| crystal | system | method | remark | result |
|---|---|---|---|---|
| bare Pt(111) | C atom (in C2H5; bonded to 2 H and C, and to Pt of the surface; one of 2 alike) of reacted AlEt3 (split into C2H5Al (on Pt) and 2 × C2H5 (on Pt)), coverage 0.94 per nm² | RPBE ΔSCF on r²SCAN+rVV10 geometries | not checked against measurements; other products may be lower | core-level C 1s binding-energy shift (relative to C bonded to 2 H, C and Al in gaseous AlEt3, after adding the adsorbate-free surface's work function) -0.49 eV |
| uncovered (111) face of copper | C atom (bonded to 2 H, N and C) of intact adsorbed (3-aminopropyl)triethoxysilane, surface coverage 0.67 nm⁻² | r²SCAN ΔSCF on r²SCAN+rVV10 geometries | not checked against measurements | core-level C 1s binding-energy shift (relative to C bonded to 2 H, N and C in gaseous APTES, after adding the adsorbate-free surface's work function) -0.26 eV; initial-state part of the C 1s shift (relative to C bonded to 2 H, N and C in gaseous APTES, after adding the adsorbate-free surface's work function) 1.79 eV; final-state (screening) part of the C 1s shift (relative to C bonded to 2 H, N and C in gaseous APTES, after adding the adsorbate-free surface's work function) -2.05 eV |
| α-cristobalite SiO2(101) with 4.9 single silanols per nm² | C atom (in C3H7Cl2HfO; bonded to 3 H and C; one of 2 alike) of the adsorbed product of the step O-HfCl3* + iPrOH → O-HfCl2(OiPr)* + HCl (earlier: HfCl4 binds at O-H and loses Cl as HCl), coverage 0.61 per nm² | HSE06 ΔSCF on r²SCAN+rVV10 geometries | not checked against measurements; the product may have lower forms | C 1s CLS referenced to C bonded to 3 H and C in the free iPrOH molecule, mean of 2 such atoms -0.66 eV |
| hydroxylated wurtzite ZnO(0001) (5.6 bridging OH/nm²) | C atom (in C4H12GaN2; bonded to 3 H and N; C-N 1.44 Å; one of 2 alike) of the adsorbed product of the step O-H* + Ga(NMe2)3 → O-Ga(NMe2)2* + HNMe2, surface coverage 0.92 nm⁻² | HSE06 ΔSCF on r²SCAN+rVV10 geometries | not checked against measurements; the slab has an unscreened polarization field; the product may have lower forms | core-level C 1s binding-energy shift (relative to C bonded to 3 H and N in gaseous Ga(NMe2)3) -2.59 eV |
| uncovered (111) face of iridium | C atom (in C8H20N2Si; bonded to N and 3 C; C-N 1.49 Å, C-C 1.53 Å) of reacted SiH2(NHtBu)2 (split into C8H20N2Si (on Ir) and 2 × H (on Ir)), surface coverage 0.63 nm⁻² | PBEsol ΔSCF on r²SCAN+rVV10 geometries | not checked against measurements; other products may be lower; a charge-transfer final state, so the main line may lie higher | core-level C 1s binding-energy shift (relative to C bonded to N and 3 C in gaseous SiH2(NHtBu)2, after adding the adsorbate-free surface's work function) -0.09 eV |
| OH-terminated anatase TiO₂(001) (4.7 terminal OH nm⁻²) | C atom (in CHO2; bonded to H and 2 O) of the adsorbed product of the step OH* + HCOOH → O2CH* + H2O, surface coverage 0.78 nm⁻² | r²SCAN ΔSCF on r²SCAN+rVV10 geometries | not checked against measurements; the real surface's full reconstruction is left out; the product may have lower forms; less sure, as electrons probably drifted into a level that the hole pulls down | C 1s binding energy shift vs. gaseous HCOOH (reference C bonded to H and 2 O) -1.03 eV; final-state effect on the C 1s BE shift, referenced to C bonded to H and 2 O in the gas-phase HCOOH molecule -2.26 eV |
| amorphous HfO₂ with 6.7 OH groups/nm² | C atom (bonded to 2 H and 2 C; one of 2 alike) of intact adsorbed butanal, surface coverage 0.84 nm⁻² | PBEsol ΔSCF on r²SCAN+rVV10 geometries | not checked against measurements; one small patch, and a learned potential made the glass; a bond of the surface opens | core-level C 1s binding-energy shift (relative to C bonded to 2 H and 2 C in gaseous butanal, a mean over 2 such atoms) -1.62 eV |
| SiO₂-covered 4H-SiC(112̄0) | C atom (bonded to 4 Si at 1.85 to 2.15 Å; 3.0 Å from the defect's centre; 3.8 Å into the 4H-SiC from the interface) at a C vacancy (charge -2; 6.9 Å into the 4H-SiC from the interface) in a stack | r²SCAN ΔSCF on HSE06 geometries | atoms' shifts narrowly missed their lab check; one small model of the interface | C 1s chemical shift relative to the same atom in the absence of the defect -1.48 eV |